First-principles data

Compound, Symmetry, Theory, Remark, Elastic modulus C44 [GPa], Isotropic Poisson ratio (VRH), "Speed of sound (longitudinal, polycrystalline) [km/s]", Shear sound speed (polycrystalline) [km/s], ΘD (elastic) [K]
NiF3, Pm-3m, r2SCAN, -, 34.87, 0.281, 7.264, 4.012, 571.0
FeGaMn2N, P4/mmm, PET-OMat-S (machine-learned potential), doubtful: it relaxed to a cell whose proportions differ from the given one's by over 8%, 64.45, 0.257, 5.129, 2.935, 439.0